{"formula": "Cs8Sb", "sg": "I4/m", "xc": "r²SCAN", "minimum ħω_p over polarizations [eV]": 1.20, "intermediate principal plasma energy normalized to the largest": 0.47, "solar absorption efficiency of a flat surface [%]": 63, "visible light transmission (VLT) at 200 nm film thickness [%]": 4, "plasmonic FOM (−Re ε/Im ε) at 555 nm": 0.00, "R(555 nm) [%]": 17}
{"formula": "Mg3TaN3F", "sg": "Pm-3m", "xc": "r²SCAN", "minimum ħω_p over polarizations [eV]": 4.88, "intermediate principal plasma energy normalized to the largest": 1, "solar absorption efficiency of a flat surface [%]": 42, "visible light transmission (VLT) at 10 nm film thickness [%]": 91, "plasmonic FOM (−Re ε/Im ε) at 633 nm": 0.79, "R(633 nm) [%]": 41}
{"formula": "Na4Li8Sn3Sb", "sg": "Pm-3m", "xc": "r²SCAN", "minimum ħω_p over polarizations [eV]": 3.75, "intermediate principal plasma energy normalized to the largest": 1, "solar absorption efficiency of a flat surface [%]": 51, "visible light transmission (VLT) at 10 nm film thickness [%]": 87, "plasmonic FOM (−Re ε/Im ε) at 633 nm": 0.00, "R(633 nm) [%]": 4}
{"formula": "RhPdAl2", "sg": "Fm-3m", "case": "wavelength: 633, thickness: 10", "xc": "PBEsol", "minimum ħω_p over polarizations [eV]": 6.71, "intermediate principal plasma energy normalized to the largest": 1, "R(633 nm) [%]": 49, "plasmonic FOM (−Re ε/Im ε) at 633 nm": 0.47, "L*": 68, "a* (CIE 1976 L*a*b*)": 7}
{"formula": "Ge4W3N9", "sg": "P-6m2", "xc": "r²SCAN", "minimum ħω_p over polarizations [eV]": 0.01, "intermediate principal plasma energy normalized to the largest": 1, "solar absorption efficiency of a flat surface [%]": 72, "visible light transmission (VLT) at 200 nm film thickness [%]": 4, "plasmonic FOM (−Re ε/Im ε) at 555 nm": 0.00, "R(555 nm) [%]": 28}
{"formula": "MgCuSn", "sg": "F-43m", "xc": "r²SCAN", "minimum ħω_p over polarizations [eV]": 7.10, "intermediate principal plasma energy normalized to the largest": 1, "solar absorption efficiency of a flat surface [%]": 32, "visible light transmission (VLT) at 10 nm film thickness [%]": 69, "plasmonic FOM (−Re ε/Im ε) at 800 nm": 4.29, "R(800 nm) [%]": 89}
{"formula": "MnNb3S6", "sg": "P6322", "xc": "r²SCAN", "minimum ħω_p over polarizations [eV]": 1.10, "intermediate principal plasma energy normalized to the largest": 1, "solar absorption efficiency of a flat surface [%]": 66, "visible light transmission (VLT) at 10 nm film thickness [%]": 36, "plasmonic FOM (−Re ε/Im ε) at 633 nm": 0.00, "R(633 nm) [%]": 38}
{"formula": "Sr2LaY2Se4I2", "sg": "P3m1", "xc": "r²SCAN+rVV10", "minimum ħω_p over polarizations [eV]": 0.17, "intermediate principal plasma energy normalized to the largest": 1, "solar absorption efficiency of a flat surface [%]": 56, "visible light transmission (VLT) at 200 nm film thickness [%]": 9, "plasmonic FOM (−Re ε/Im ε) at 555 nm": 0.00, "R(555 nm) [%]": 7}
{"formula": "Sc20Zr7N26", "sg": "R3m", "case": "wavelength: 555, thickness: 200", "xc": "r²SCAN", "minimum ħω_p over polarizations [eV]": 3.84, "intermediate principal plasma energy normalized to the largest": 0.96, "transparency bandwidth above the lowest plasmon energy [eV]": 0.00, "R(555 nm) [%]": 8, "plasmonic FOM (−Re ε/Im ε) at 555 nm": 0.00, "L*": 38}
{"formula": "Na3SnBi2", "sg": "P4/mmm", "xc": "r²SCAN+rVV10", "minimum ħω_p over polarizations [eV]": 2.53, "intermediate principal plasma energy normalized to the largest": 1, "solar absorption efficiency of a flat surface [%]": 24, "visible light transmission (VLT) at 10 nm film thickness [%]": 72, "plasmonic FOM (−Re ε/Im ε) at 1064 nm": 5.89, "R(1064 nm) [%]": 87}
{"formula": "Ca3Ta4N8", "sg": "R-3m", "xc": "r²SCAN", "minimum ħω_p over polarizations [eV]": 3.03, "intermediate principal plasma energy normalized to the largest": 1, "solar absorption efficiency of a flat surface [%]": 61, "visible light transmission (VLT) at 200 nm film thickness [%]": 23, "plasmonic FOM (−Re ε/Im ε) at 555 nm": 0.00, "R(555 nm) [%]": 22}
{"formula": "Ba9Sn5Br16", "sg": "R-3m", "case": "wavelength: 555, thickness: 200", "xc": "r²SCAN", "minimum ħω_p over polarizations [eV]": 0.00, "intermediate principal plasma energy normalized to the largest": 1, "R(555 nm) [%]": 28, "plasmonic FOM (−Re ε/Im ε) at 555 nm": 0.00, "L*": 59, "a* (CIE 1976 L*a*b*)": 0.00}
{"formula": "Li2Ca6Sc4O11", "sg": "P-3m1", "xc": "r²SCAN", "minimum ħω_p over polarizations [eV]": 0.09, "intermediate principal plasma energy normalized to the largest": 1, "solar absorption efficiency of a flat surface [%]": 85, "visible light transmission (VLT) at 200 nm film thickness [%]": 15, "plasmonic FOM (−Re ε/Im ε) at 555 nm": 0.00, "R(555 nm) [%]": 12}
{"formula": "CsBa5Ta3Nb3O18", "sg": "Pmm2", "xc": "r²SCAN", "minimum ħω_p over polarizations [eV]": 3.46, "intermediate principal plasma energy normalized to the largest": 0.93, "solar absorption efficiency of a flat surface [%]": 45, "visible light transmission (VLT) at 10 nm film thickness [%]": 97, "plasmonic FOM (−Re ε/Im ε) at 633 nm": 1.48, "R(633 nm) [%]": 56}
{"formula": "ScS", "sg": "P63/mmc", "xc": "r²SCAN+rVV10", "minimum ħω_p over polarizations [eV]": 3.55, "intermediate principal plasma energy normalized to the largest": 0.75, "solar absorption efficiency of a flat surface [%]": 49, "visible light transmission (VLT) at 10 nm film thickness [%]": 60, "plasmonic FOM (−Re ε/Im ε) at 633 nm": 0.67, "R(633 nm) [%]": 56}
{"formula": "Ba8Pb3Bi4PtO24", "sg": "R-3", "case": "wavelength: 555, thickness: 200", "xc": "r²SCAN+rVV10", "minimum ħω_p over polarizations [eV]": 1.52, "intermediate principal plasma energy normalized to the largest": 0.94, "R(555 nm) [%]": 27, "plasmonic FOM (−Re ε/Im ε) at 555 nm": 0.00, "L*": 58, "a* (CIE 1976 L*a*b*)": -6}